CeCmO4 in P4/mmm, No. 123, temperature: 300 | DFT-r2SCAN | r2SCAN BTE 4ph share of heat-carrying phonon scattering at T = 300 K 3.0 % | Λ_50 at 300 K (phonon BTE, r2SCAN) 11.7 nm
GdYH2O2 in P-4m2, No. 115, temperature: 300 | DFT-r2SCAN | r2SCAN BTE 4ph share of heat-carrying phonon scattering at T = 300 K 3.8 % | Λ_50 at 300 K (phonon BTE, r2SCAN) 184.1 nm
Fe2Cr3O12 in P21/c, temperature: 300 | DFT-r2SCAN | r2SCAN BTE 4ph share of heat-carrying phonon scattering at T = 300 K 39.0 % | Λ_50 at 300 K (phonon BTE, r2SCAN) 2.4 nm
Cs2BiVO6 in Pnma, No. 62, temperature: 300 | DFT-r2SCAN | r2SCAN BTE 4ph share of heat-carrying phonon scattering at T = 300 K 17.0 % | Λ_50 at 300 K (phonon BTE, r2SCAN) 3.5 nm
Cd4Mn8Se3S9 in P-4m2, No. 115, temperature: 300 | DFT-r2SCAN | r2SCAN BTE 4ph share of heat-carrying phonon scattering at T = 300 K 23.0 % | Λ_50 at 300 K (phonon BTE, r2SCAN) 40.1 nm
Y2IrO6 in P21/c, No. 14, temperature: 300, grain: 50 | DFT-r2SCAN | r2SCAN BTE 4ph share of heat-carrying phonon scattering at T = 300 K 6.3 % | Λ_50 at 300 K (phonon BTE, r2SCAN) 33.6 nm | fraction of bulk lattice thermal conductivity retained at a grain size of 50 nm at 300 K (r2SCAN) 60 %
BiSb7O19 in Pc, No. 7, temperature: 300 | DFT-r2SCAN | r2SCAN BTE 4ph share of heat-carrying phonon scattering at T = 300 K 5.7 % | Λ_50 at 300 K (phonon BTE, r2SCAN) 20.5 nm
CeHfSbO6 in P-31c, temperature: 300 | DFT-r2SCAN | r2SCAN BTE 4ph share of heat-carrying phonon scattering at T = 300 K 4.1 % | Λ_50 at 300 K (phonon BTE, r2SCAN) 41.7 nm
Ca3Bi2O8 in I41/a, No. 88, temperature: 300 | DFT-r2SCAN | r2SCAN BTE 4ph share of heat-carrying phonon scattering at T = 300 K 4.7 % | Λ_50 at 300 K (phonon BTE, r2SCAN) 24.8 nm
LiAlW2Si3N8 in Pm, No. 6, temperature: 300 | DFT-r2SCAN | r2SCAN BTE 4ph share of heat-carrying phonon scattering at T = 300 K 2.8 % | Λ_50 at 300 K (phonon BTE, r2SCAN) 217.8 nm
Mg5Al6O14 in P-1, No. 2, temperature: 300 | DFT-r2SCAN | r2SCAN BTE 4ph share of heat-carrying phonon scattering at T = 300 K 2.8 % | Λ_50 at 300 K (phonon BTE, r2SCAN) 66.0 nm
LuV(BO3)2 in R-3, No. 148, temperature: 300 | DFT-r2SCAN | r2SCAN BTE 4ph share of heat-carrying phonon scattering at T = 300 K 3.8 % | Λ_50 at 300 K (phonon BTE, r2SCAN) 67.8 nm